Simulation summary

| Crystal | Symmetry | Case | Functional | Remark | Substitutional energy [eV] |
|---|---|---|---|---|---|
| ordered Cs0.75Na0.25Pb | P21/m, No. 11 | antimony substitutional on lead (5-fold site), 1 in 16 | r2SCAN+rVV10 | doubtful | -0.08 |
| chalcopyrite CuAlTe2 | - | tantalum substitutional on aluminum, 1 in 8 | DFT (PBEsol) | - | 2.77 |
| SrNbNO2 | P4mm, No. 99 | barium substitutional on strontium, 1 in 8 | BEEF-vdW | - | 0.07 |
| Ta3GeN | Cmcm, No. 63 | arsenic substitutional on germanium, 1 in 6 | r2SCAN meta-GGA | - | 0.13 |